DFT results

Within LDA+SOC, tetragonal CrPt2Pd (P4/mmm, #123) is found to have a computed E_gap of 0.00 eV.
trigonal Cd7ZnS8 (P3m1, #156) was studied in DFT-HSE06, where its computed E_gap equals 2.24 eV.
Within DD-r2SCANH+SOC, HfSn2PtS8 (C2/m) is found to have a computed E_gap of 1.77 eV.
Within ωB97X, hexagonal Kr (P6_3/mmc, #194) (at 2 GPa) is found to have a computed E_gap of 13.19 eV. Experiment gives Kr (solid, Fm-3m) at ambient pressure a band gap of 11.7 eV (20 K, optical absorption).
Within DFT-r2SCAN, tetragonal Pt4Pd3Si (I4/mmm, #139) (+3.38% shear strain between [110] and [001]) is found to have a computed E_gap of 0.00 eV.
Within HSE12s+SOC, rhombohedral Hg5Se2Te3 (R3m, #160) (on the lattice of Cd5Se2Te3) is found to have a computed E_gap of 0.00 eV.
AgCd2AlS4 (I-42m) (on the lattice of AgHg2AlS4) was studied in DD-r2SCANH, where its computed E_gap equals 2.97 eV.
Within DFT-PBEsol, Co4Cu5 (I4/mmm) is found to have a computed E_gap of 0.00 eV.
orthorhombic Cd2Mg2SSe3 (Amm2, #38) was studied in MGGAC, where its computed E_gap equals 2.80 eV.
rhombohedral Zn2Ga2O5 (R3m, #160) (-3% biaxial strain in the (10-10) plane) was studied in DD-r2SCANH+SOC, where its computed E_gap equals 4.18 eV.
trigonal SnPtS2Se2 (P-3m1, #164) (-1% biaxial strain in the (0001) plane) was studied in HSE06+D3(BJ), where its computed E_gap equals 0.70 eV.
Within DFT (LDA), Cd2Fe3Si (R-3m) (+2.4% biaxial strain in the (0001) plane, other dimensions held) is found to have a computed E_gap of 0.00 eV.